Computed values

## AlInO₃ (P6₃/mmc)
r2SCAN+rVV10, averaged at 300 K results
mean hole mass: 2.01 mₑ

## ZnSbO₂Cl (P2₁/m)
r2SCAN+rVV10, averaged at 300 K results
mean hole mass: 1.15 mₑ